{"compound": "Ac2PoO2", "space_group": "I4/mmm, tetragonal", "method": "r²SCAN+rVV10", "magnetic moment per atom [μB/atom]": 0.00}